First-principles data

Compound, System, Functional, Remark, Result
clean Cu(111), "O atom (bonded to C, and to 3 Cu of the surface) of intact adsorbed OCH3, at a coverage of 1.14/nm²", RPBE ΔSCF on r²SCAN+rVV10 geometries, not checked against measurements, XPS chemical shift of O 1s vs. O bonded to 2 H in H2O(g) (adsorbate-free surface work function added) -4.31 eV
amorphous Ga-Zn oxide (Ga:Zn = 1:5), "O atom (of a hydroxyl; neighbours Zn at 2.06 Å (which has 5 O), Zn at 2.07 Å (4 O), Zn at 2.10 Å (3 O); H at 0.970 Å; 0.97 Å from the defect) at interstitial H (charge -1; as a hydroxyl; nearest metals Zn at 2.3 Å, Zn at 2.3 Å, Zn at 2.4 Å, Zn at 2.4 Å and Zn at 2.5 Å)", HSE06 ΔSCF on r²SCAN geometries, "a learned potential made the glass; it may ionize in a larger cell; metals trap two of the electrons, and in HSE06 such forms are almost never as stable as charge +1; includes a lasting rearrangement of the glass; without the cell's charged background, about 0.2 eV higher per unit of positive charge", O 1s core-level binding energy shift relative to the O average in the defect-free film 0.59 eV
Al2O3 layer on the (001) surface of silicon, O atom (bonded to 3 Al at 1.83 to 1.85 Å; 2.3 Å from the defect's centre; 2.7 Å into the amorphous Al2O3 from the interface) at an O vacancy (charge 0; 2.8 Å into the amorphous Al2O3 from the interface) in a stack, HSE06 ΔSCF, atoms' shifts narrowly missed their lab check; one small model of the interface, "ΔBE (O 1s, same atom, with defect minus without) 0.22 eV"
rutile (TiO2), "point defect Hg_Ti, charge -2, atom: O with 2 Ti at 1.86 to 1.87 Å and 1 Hg at 2.14 Å, 2.1 Å from the defect", PBEsol ΔSCF on r²SCAN geometries, such values missed their lab check, O 1s core-level shift relative to the perfect crystal 0.16 eV
amorphous oxide with a metal composition of In:Ga:Zn = 1:1:2, "O atom (neighbours Ga at 1.84 Å (which has 4 O), Zn at 1.95 Å (4 O), In at 2.04 Å (5 O); 2.58 Å from the defect) at interstitial H (charge -1; as H on metal; nearest metals Zn at 1.7 Å, Ga at 1.7 Å, Zn at 2.6 Å, Ga at 3.2 Å and In at 3.3 Å)", r²SCAN ΔSCF, "not checked against measurements; a learned potential made the glass; usually not the lowest form at this charge; includes a lasting rearrangement of the glass; without the cell's charged background, about 0.2 eV higher per unit of positive charge", O 1s core-level binding energy shift relative to the O average in the defect-free film -0.83 eV
"indium zinc oxide (amorphous, 1 In per 3 Zn)", "O atom (neighbours Zn at 1.96 Å (which has 4 O), Zn at 2.01 Å (4 O), Zn at 2.03 Å (4 O), In at 2.14 Å (5 O)), defect-free, melt-quenched sample 7", LAK ΔSCF on r²SCAN geometries, not checked against measurements; a learned potential made the glass, O 1s core-level binding energy shift relative to the O average in the defect-free film 0.51 eV
"indium zinc oxide (amorphous, 5 In per 1 Zn)", O atom (of those within 4 Å) whose 1s level changes most at an O vacancy (charge 0), HSE06 ΔSCF on r²SCAN geometries, not checked against measurements; a learned potential made the glass; most sites may ionize in a larger cell; some sites aren't minima in HSE06; some sites include a lasting rearrangement of the glass, "average O 1s binding energy shift of 21 sites with respect to the O average in the defect-free film 0.03 eV; lowest O 1s core-level shift among 21 sites, relative to the mean O 1s binding energy of the defect-free film -0.99 eV; O 1s core-level binding energy shift relative to the O average in the defect-free film (maximum over 21 sites) 0.58 eV; 1σ spread of the O 1s core-level binding-energy shift over 21 sites 0.40 eV; site-averaged oxygen 1s core-electron binding energy shift (ΔCEBE) for the 3 sites bonded to 2 indium and 2 zinc atoms, relative to the oxygen mean in the defect-free film 0.00 eV; O 1s BE shift vs. the defect-free film's O mean (average of the 4 sites with 3 In as bonded neighbors) -0.52 eV"
α-cristobalite SiO2(101) with 4.9 single silanols per nm², "O atom (in C4H12NO3Si; bonded to O and Si; accepting an H bond from O) of the adsorbed product of the step O-SiH2(NEt2)* + O3 → O-SiH(NEt2)(OOOH)* (earlier: SiH2(NEt2)2 binds at O-H and loses NEt2 as HNEt2), coverage 0.61 per nm²", PBEsol ΔSCF on r²SCAN+rVV10 geometries, "not checked against measurements; the product may have lower forms; less sure, as electrons probably drifted into a level that the hole pulls down", chemical shift ΔEb of the oxygen 1s binding energy relative to oxygen bonded to oxygen in O3 vapour -3.00 eV
Si2N2O on Si(001), O atom (bonded to 3 Si at 1.77 to 1.87 Å; 0.7 Å from the defect's centre; 3.2 Å into the amorphous Si2N2O from the interface) at an N vacancy (charge +1; 2.7 Å into the amorphous Si2N2O from the interface) in a stack, HSE06 ΔSCF, atoms' shifts narrowly missed their lab check; one small model of the interface; atoms move off their sites, O 1s binding energy shift relative to the average inside the defect-free amorphous Si2N2O 2.00 eV
amorphous HfO2 on amorphous In3GaZn2O8, O atom (bonded to 2 Hf at 1.97 to 2.04 Å and 1 Zn at 2.08 Å; 2.5 Å from the defect's centre; 1.6 Å into the amorphous HfO2 from the interface) at interstitial O (charge -2; 0.7 Å into the amorphous HfO2 from the interface) in a stack, r²SCAN ΔSCF on HSE06 geometries, atoms' shifts narrowly missed their lab check; one small model of the interface; includes a wider rearrangement of the stack, "ΔBE (O 1s, same atom, with defect minus without) -0.44 eV"
amorphous HfO2/amorphous InGa3Zn2O8 heterostructure, O atom (bonded to 1 Zn at 1.98 Å and 2 Hf at 1.98 to 2.08 Å; 2.8 Å from the defect's centre; 1.0 Å into the amorphous HfO2 from the interface) at an O vacancy with added 2 F (charge 0; 1.4 Å into the amorphous InGa3Zn2O8 from the interface) in a stack, r²SCAN ΔSCF on HSE06 geometries, atoms' shifts narrowly missed their lab check; one small model of the interface; includes a wider rearrangement of the stack, O 1s binding energy shift relative to the average inside the defect-free amorphous HfO2 0.00 eV
m-HfO2(001) on a-SiO2, O atom (bonded to 3 Hf at 2.01 to 2.09 Å; 2.4 Å from the defect's centre; 3.3 Å into the monoclinic HfO2 from the interface) at an O vacancy (charge 0; 2.5 Å into the monoclinic HfO2 from the interface) in a stack, r²SCAN ΔSCF on HSE06 geometries, atoms' shifts narrowly missed their lab check; one small model of the interface, O 1s XPS chemical shift from the mean line inside the monoclinic HfO2 layer of the defect-free stack -0.23 eV